Computed values

Crystal; Symmetry; System; experiment; Theory; Remark; Electron affinity [eV]
tetragonal KInTe₂; I4/mcm; (1 0 1)-oriented surface, t_film = 11.3 Å; -; AM05; -; 3.34
rhombohedral Pb₄SnS₂Te₃; R3̄m; (112̄0)-oriented surface, t_film = 8.8 Å; -; PBEsol; -; 3.78
trigonal Al₂AsBi; P3m1; (112̄0)-oriented surface, t_film = 8.6 Å; -; B3LYP; -; 3.17
orthorhombic Ga₂Al₃P₃As₂; Imm2; (1 0 0)-oriented surface, t_film = 4.0 Å; -; PBE; -; 3.65
α-quartz SiO₂; -; (0001)-oriented surface, t_film = 5.5 Å; SiO2 (phase not stated): electron affinity = 0.9 eV; PW91; -; 4.72
orthorhombic Ti₂N₂O; Cmc2₁; (1 1 0)-oriented surface, t_film = 20.8 Å; -; PBE; doubtful: the cells may differ in a second way, such as a distortion that only some of them made, so their differences needn't come from the stated change; 2.91
ZrSSe; P3m1; sheet, 2 layers; -; HSE06@PBE; doubtful; 4.71
hexagonal La₂O₂S; -; (112̄0)-oriented surface, t_film = 10.2 Å; -; optB86b-vdW; -; 2.07
Al2B3P5; Cm; (010) surface, 3.4 Å film; -; HSE06@PBE; -; 3.78
Al₄Ga₂Te₃Se₃; -; nanosheet; -; HSE06; doubtful; 3.35
theta-Al₂O₃; C2/m; (1 0 0)-oriented surface, t_film = 17.4 Å; Al2O3 (amorphous): electron affinity = 3 eV; r2SCAN; -; 2.22
monoclinic Bi₂Sb₂Se₃Te₃; Pm; nanosheet, layer number N = 1; -; HSE06@PBE; doubtful; 4.14